Computed values

wurtzite SiC, starting from the wurtzite structure
functional: WC
remark: doubtful: it includes the strain energy of another functional's geometry
structural energy difference relative to the P63mc form: 3.40 meV/atom